DFT results

Within r2SCAN meta-GGA, CoMo5Ta6 (Immm) is found to have an E_form of -0.17 eV/atom.